First-principles data

crystal, case, functional, remark, result
gas-phase addition MoO2(acac)2 + H2 → Mo(acac)2(OH)2, acac: acetylacetonate, PBE0-D3(BJ)//ωB97X-D3(BJ), not checked against measurements, "activation enthalpy at 298 K (from separated reactants, singlet path) 161.1 kJ/mol"
gas-phase reaction WO2I2 + SiH4 → WO2HI + SiH3I, -, r²SCAN-D4//PBE0-D3(BJ), not checked against measurements, "activation enthalpy at 298 K (one step, from separated reactants) 109.3 kJ/mol"
vapor-phase conversion of BCl3 and Al(CH3)3 into BCl2CH3 and Al(CH3)2Cl by exchange of ligands, -, r²SCAN-D4//ωB97X-D3(BJ), not checked against measurements, "activation enthalpy at 298 K (from separated reactants, singlet path) -4.2 kJ/mol"
gas-phase reaction SiH3(tBu) → SiH2 + isobutane, -, CCSD(T)//PBE0-D3(BJ), the same calculation in ωB97M-V missed its lab check, activation enthalpy at 298 K (one step) 279.9 kJ/mol
gas-phase reaction ZnH(OiPr) → Zn + iPrOH, -, r²SCAN-D4//PBE0-D3(BJ), not checked against measurements, activation enthalpy at 298 K (one step) 248.8 kJ/mol
gas-phase reaction InH2Br → InH + HBr, -, r²SCAN-D4//PBE0-D3(BJ), not checked against measurements, activation enthalpy at 298 K (one step) 156.2 kJ/mol
gas-phase reaction Y(OEt)3 + H2O → Y(OH)(OEt)2 + EtOH, -, PBE0-D3(BJ), not checked against measurements; the saddle lies below the separated products; the reactants first form a complex; the barrier from the reactants' complex may be much higher, "activation enthalpy at 298 K (one step, from separated reactants) -81.2 kJ/mol; activation entropy at 298 K and 1 bar (one step, from separated reactants) -170 J/(mol K)"
gas-phase reaction CH2C(OH)CHCO → CH2CCCO + H2O, -, r²SCAN+rVV10//PBE0-D3(BJ), the same calculation in ωB97M-V missed its lab check on main-group barriers, activation enthalpy at 298 K (one step) 241.2 kJ/mol
gas-phase reaction Hf(NHMe)(NMe2)3 → HfH(NMe2)3 + HN=CH2, -, CCSD(T)//PBE0-D3(BJ), not checked against measurements; the saddle lies below the separated products, activation enthalpy at 298 K (one step) 176.3 kJ/mol
gas-phase reaction Zr(NMe2)4 → ZrH(NMe2)3 + MeN=CH2, -, r²SCAN-D4//PBE0-D3(BJ), not checked against measurements; the saddle lies below the separated products, activation enthalpy at 298 K (one step) 167.8 kJ/mol
gas-phase reaction Ru(EtCp)Me(CO)2 + SiH4 → Ru(EtCp)H(CO)2 + SiH3Me, -, r²SCAN-D4//PBE0-D3(BJ), not checked against measurements; oxidative addition wasn't searched, "activation enthalpy at 298 K (one step, from separated reactants) 197.6 kJ/mol"
the gas-phase reaction IrCp(cod) + NH3 → Ir(NH2)(cod) + CpH, "cod: 1,5-cyclooctadiene", ωB97M(2)//ωB97M-V, not checked against measurements; the saddle lies below the separated products; the barrier from the reactants' complex may be much higher, "activation enthalpy at 298 K (one step, from separated reactants) 149.2 kJ/mol"
reaction of Zn(CH3)2 with Si2H6 to form Zn(SiH3)(CH3) and SiH3CH3 in the gas phase, -, PW6B95-D3(BJ)//ωB97X-D3(BJ), not checked against measurements, "activation enthalpy at 298 K (from separated reactants, singlet path) 143.7 kJ/mol"
gas-phase reaction Co(acac)3 + NH3 → Co(NH2)(acac)2 + Hacac, acac: acetylacetonato, PBE0-D3(BJ), not checked against measurements; the products need a change of spin; a lower saddle may have been missed; the barrier from the reactants' complex may be much higher, "activation enthalpy at 298 K (one step, from separated reactants) 112.0 kJ/mol; activation entropy at 298 K and 1 bar (one step, from separated reactants) -138 J/(mol K)"
gas-phase reaction WF6 + SiH3OH → W(OSiH3)F5 + HF, "second reactant: a molecular model of a lone silanol, in its smallest model; surface modeled: silica", PW6B95-D3(BJ)//ωB97X-D3(BJ), not checked against measurements, "activation enthalpy at 298 K (from separated reactants, singlet path) 53.6 kJ/mol"
gas-phase reaction Zr(CH3O)(MeCp)2(CH3) → Zr(cyclo[C(CH2)CHCHCHCH])(MeCp)(CH3) + CH3OH, -, PBE0-D3(BJ), the same calculation in ωB97M-V missed its lab check on main-group barriers; the saddle lies below the separated products, activation enthalpy at 298 K (one step) 177.0 kJ/mol; activation entropy at 298 K and 1 bar (one step) -26 J/(mol K)